Simulation summary

rutile tin dioxide [P4₂/mnm, No. 136], osmium-for-tin substitution (Os_Sn), net spin 1 μB at charge +3 and 0 μB at charge +2 by DD-r²SCAN → mass-weighted displacement ΔQ between charge states +3 and +2 2.10 amu^½ Å, peak atomic displacement for the +3/+2 charge-state pair 0.08 Å
reaction Mo((CH₃)₃CN)2* → Mo((CH₃)₃CN)* + (CH₃)₃CN* on Si-terminated Mo₅Si₃(110) by harmonic transition-state theory on RPBE//rev-vdW-DF2 (remark: no saddle, as the path falls straight to the products) → log10 of the forward rate constant in s⁻¹ at 200 °C 11.9, log10 of the forward rate constant in s⁻¹ at 300 °C 11.9, log10 of the forward rate constant in s⁻¹ at 400 °C 11.9, lg(k_rev/s⁻¹) at 300 °C, site-normalised, unit coverages 9.5
pre-reactive complex for the protonolysis reaction Hf(CH₃O)₃(OH) + H₂O → Hf(CH₃O)₂(OH)₂ + CH₃OH in the gas phase, singlet by PBE0-D3(BJ)//ωB97X-D3(BJ) (remark: not checked against measurements) → H_rel (298 K, separated reactants as zero) -46.0 kJ mol⁻¹
second transition state in the aqueous cleavage of the Sn-O bond of Sn(CH3)(OH)2-OSn(OH)2CH3 (a cluster model of a tin-oxo resist) by NH3, 3 further explicit waters, etchant at 1 mol/L, a path on which the metal first binds the new group; at this point: Sn-O breaks by B3LYP-D4/C-PCM → r(Sn–O_leaving) 2.961 Å, absolute value of the imaginary frequency 48 cm⁻¹
gaseous MoF3Cl, name: chlorotrifluoromolybdenum by binary-encounter-Bethe (BEB) theory on G0W0 levels//ωB97X-D3(BJ) (remark: not checked against measurements) → maximum total ionisation cross section by electron impact 11.1 Å², incident electron energy at maximum ionization cross section 94 eV
α-cristobalite SiO2(101) with 4.9 NH2 per nm², etch step (*O)SiF3 + HCl(g) → *OH + SiClF3(g) (HCl breaking the last Si-O back bond; once the site has reacted with 2 HF), 1.63 nm² cell by rev-vdW-DF2//r²SCAN+rVV10 (remark: not checked against measurements; the surface is metastable, as it has a lower form) → overall reaction energy (isolated reactants to isolated products) 0.62 eV, overall reaction energy at the best site identified (reactants and products both separated) 0.41 eV, final-state energy relative to the separated reactants (products still adsorbed) 0.23 eV
gaseous Mg(SiMe3)Cl, name: chloro(trimethylsilyl)magnesium by ωB97M-V//ωB97X-D3(BJ) (remark: not checked against measurements) → IP_vert 8.65 eV, IE_ad 8.00 eV, adiabatic electron affinity EA_ad 0.53 eV, vertical electron detachment energy of the anion 1.14 eV
alpha-alumina [R3̄c, No. 167], carbon-for-oxygen substitution (C_O) by r²SCAN with HSE06 band edges (remark: a charge may not be stable; the carriers may be the host's own; a further charge may be stable) → highest thermodynamically stable charge state 6 e
gaseous Cu(nacnac)(SMe2), name: (dimethyl sulfide)(N,N'-dimethyl-2,4-pentanediiminato)copper by PBE0-D3(BJ)//ωB97X-D3(BJ) (remark: not checked against measurements) → IP_vert 6.12 eV, IE_ad 6.00 eV
reaction Rh(hfac)(CO)2(g) + 1/2 N2H4(g) → Rh(s) + 2 CF3CHO(g) + HCN(g) + 2 CO(g), hfac: hexafluoroacetylacetonate by ωB97M-V with measured sublimation enthalpies (remark: this method missed its lab check) → change in enthalpy on reaction, ΔH, at 298 K 1.68 eV
ZrSiO4 [I41/amd], F on O's site next to interstitial H, charge -1, spin 1/2, about C1 symmetry, nucleus: O with 1 Si at 1.61 Å and 2 Zr at 2.19 Å, 2.19 Å from the atom with the most spin, the lower in isotropic coupling's size of 2 such by r²SCAN on HSE06 geometries (remark: the sign means little, as η is near 1) → e²qQ/h for ¹⁷O -2.61 MHz
diamond-cubic germanium, cadmium on a lattice site (Cd_Ge), at the measured lattice, charge -1, spin 1/2, about Cs symmetry, nucleus: Cd with 4 Ge at 2.51 to 2.58 Å, part of the defect, 2.58 Å from the atom with the most spin by HSE06 (remark: probably depends on the cell's size; sensitive to the k-mesh; rough, as it's sensitive to the k-mesh; the isotropic part lacks core polarization) → smallest-magnitude eigenvalue of the ¹¹¹Cd hyperfine tensor A -4.03 MHz, intermediate-magnitude principal value of the ¹¹¹Cd hyperfine tensor 144 MHz, ¹¹¹Cd principal hyperfine coupling of largest magnitude 148 MHz